DFT results

PBEsol run on AlMg2Y3 (space group P-3m1) finished: elastic constant C33 = 121.9 GPa, elastic constant C44 = 27.57 GPa, Poisson's ratio (Hill average) = 0.245, longitudinal speed of sound in a polycrystal = 4.993 km/s, transverse speed of sound in a polycrystal = 2.902 km/s, elastic Debye temperature = 327.9 K
PBEsol run on Ga4Pd2Sc (space group R-3m) finished: elastic constant C33 = 172.9 GPa, elastic constant C44 = 25.75 GPa, Poisson's ratio (Hill average) = 0.363, longitudinal speed of sound in a polycrystal = 4.560 km/s, transverse speed of sound in a polycrystal = 2.114 km/s, elastic Debye temperature = 279.1 K
PBEsol run on BPd2Rh4Sc2 (space group I4/mmm) finished: elastic constant C33 = 294.1 GPa, elastic constant C44 = 82.04 GPa, Poisson's ratio (Hill average) = 0.321, longitudinal speed of sound in a polycrystal = 5.748 km/s, transverse speed of sound in a polycrystal = 2.950 km/s, elastic Debye temperature = 407.7 K
HSE06 run on Al4Ca2Ga3Li (space group P-4m2), same cell size and shape as Ca2CuGa3Al4 finished: elastic constant C33 = 146.0 GPa, elastic constant C44 = 47.41 GPa, Poisson's ratio (Hill average) = 0.219, longitudinal speed of sound in a polycrystal = 6.000 km/s, transverse speed of sound in a polycrystal = 3.598 km/s, elastic Debye temperature = 440.0 K
PBEsol run on Mn3W5 (space group I4/mmm), same cell size and shape as Fe5Mn3 finished: elastic constant C33 = 1056 GPa, elastic constant C44 = 258.7 GPa, Poisson's ratio (Hill average) = 0.368, longitudinal speed of sound in a polycrystal = 7.222 km/s, transverse speed of sound in a polycrystal = 3.300 km/s, elastic Debye temperature = 502.7 K
HSE12s run on Pt2Tl3 (space group P-3m1) finished: elastic constant C33 = 177.8 GPa, elastic constant C44 = 27.01 GPa, Poisson's ratio (Hill average) = 0.401, longitudinal speed of sound in a polycrystal = 2.757 km/s, transverse speed of sound in a polycrystal = 1.120 km/s, elastic Debye temperature = 134.7 K
SOGGA run on Al5RhTa (space group P4/mmm), same cell size and shape as ZrRhAl5 finished: elastic constant C33 = 198.4 GPa, elastic constant C44 = 68.87 GPa, Poisson's ratio (Hill average) = 0.275, longitudinal speed of sound in a polycrystal = 5.730 km/s, transverse speed of sound in a polycrystal = 3.192 km/s, elastic Debye temperature = 414.7 K
HSE06 run on Br6CaNi (space group R-3) finished: elastic constant C33 = 45.21 GPa, elastic constant C44 = 14.32 GPa, Poisson's ratio (Hill average) = 0.300, transverse speed of sound in a polycrystal = 1.580 km/s, elastic Debye temperature = 172.5 K
optPBE-vdW run on Ru2CuAl (space group P4/mmm) finished: elastic constant C33 = 269.6 GPa, elastic constant C44 = 148.6 GPa, Poisson's ratio (Hill average) = 0.296, longitudinal speed of sound in a polycrystal = 6.027 km/s, transverse speed of sound in a polycrystal = 3.242 km/s, elastic Debye temperature = 454.4 K
PBEsol run on Au5Cu3 (space group P4/mmm) finished: elastic constant C33 = 182.0 GPa, elastic constant C44 = 57.29 GPa, Poisson's ratio (Hill average) = 0.402, longitudinal speed of sound in a polycrystal = 3.666 km/s, transverse speed of sound in a polycrystal = 1.483 km/s, elastic Debye temperature = 203.1 K
PBEsol+D3 run on ClSbTe (space group P3m1) (remark: doubtful: it relaxed to a cell whose proportions differ from the given one's by over 8%) finished: elastic constant C33 = 41.02 GPa, elastic constant C44 = 23.76 GPa, Poisson's ratio (Hill average) = 0.273
r2SCAN run on Al2Au2SrZn2 (space group R-3m) finished: elastic constant C33 = 81.72 GPa, elastic constant C44 = 7.20 GPa, Poisson's ratio (Hill average) = 0.394, longitudinal speed of sound in a polycrystal = 3.494 km/s, transverse speed of sound in a polycrystal = 1.459 km/s, elastic Debye temperature = 179.3 K